Calculated properties

- Ni3Ta2Si (R-3m): r2SCAN average atomic basin volume of tantalum from Bader analysis 14.2 Å³, average atomic basin volume of nickel from Bader analysis 12.0 Å³, average atomic basin volume of silicon from Bader analysis 12.7 Å³
- In4PdCoSr2 (Amm2): r2SCAN average atomic basin volume of strontium from Bader analysis 20.2 Å³, average atomic basin volume of cobalt from Bader analysis 19.6 Å³, average atomic basin volume of palladium from Bader analysis 24.6 Å³, average atomic basin volume of indium from Bader analysis 28.3 Å³
- TaZr3Si2 (Fmm2): r2SCAN average atomic basin volume of zirconium from Bader analysis 16.0 Å³, average atomic basin volume of tantalum from Bader analysis 22.3 Å³, average atomic basin volume of silicon from Bader analysis 19.9 Å³
- CaZn6Ga2 (P4/mmm): r2SCAN average atomic basin volume of calcium from Bader analysis 14.2 Å³, average atomic basin volume of zinc from Bader analysis 15.7 Å³, average atomic basin volume of gallium from Bader analysis 21.0 Å³
- rhombohedral ZrCoF6: r2SCAN+U average atomic basin volume of cobalt from Bader analysis 9.2 Å³, average atomic basin volume of zirconium from Bader analysis 9.9 Å³, average atomic basin volume of fluorine from Bader analysis 16.1 Å³
- CsUOBr4 (C2/m): r2SCAN+rVV10 average atomic basin volume of cesium from Bader analysis 36.7 Å³, average atomic basin volume of uranium from Bader analysis 17.7 Å³, average atomic basin volume of oxygen from Bader analysis 16.2 Å³, average atomic basin volume of bromine from Bader analysis 38.1 Å³
- PdY4SeS2 (P2/m): r2SCAN average atomic basin volume of yttrium from Bader analysis 15.6 Å³, average atomic basin volume of palladium from Bader analysis 32.3 Å³, average atomic basin volume of selenium from Bader analysis 30.8 Å³, average atomic basin volume of sulfur from Bader analysis 27.7 Å³
- Sr6N3Br2F (P-3m1): r2SCAN average atomic basin volume of strontium from Bader analysis 19.0 Å³, average atomic basin volume of nitrogen from Bader analysis 22.5 Å³, average atomic basin volume of bromine from Bader analysis 35.8 Å³, average atomic basin volume of fluorine from Bader analysis 17.4 Å³
- Ba6AsN2Br3 (C2/m): r2SCAN+rVV10 average atomic basin volume of barium from Bader analysis 28.4 Å³, average atomic basin volume of arsenic from Bader analysis 42.9 Å³, average atomic basin volume of nitrogen from Bader analysis 22.2 Å³, average atomic basin volume of bromine from Bader analysis 40.7 Å³
- CuTlCsCl6 (C2): r2SCAN+U+rVV10 average atomic basin volume of cesium from Bader analysis 38.8 Å³, average atomic basin volume of thallium from Bader analysis 17.9 Å³, average atomic basin volume of copper from Bader analysis 11.1 Å³, average atomic basin volume of chlorine from Bader analysis 31.4 Å³
- RuLi2K3F9 (P-3m1): r2SCAN average atomic basin volume of potassium from Bader analysis 18.0 Å³, average atomic basin volume of lithium from Bader analysis 3.1 Å³, average atomic basin volume of ruthenium from Bader analysis 10.3 Å³, average atomic basin volume of fluorine from Bader analysis 14.5 Å³
- C8H6N4O8 (P21/c): r2SCAN+rVV10 average atomic basin volume of carbon from Bader analysis 9.1 Å³, average atomic basin volume of hydrogen from Bader analysis 5.8 Å³, average atomic basin volume of oxygen from Bader analysis 14.9 Å³, average atomic basin volume of nitrogen from Bader analysis 9.9 Å³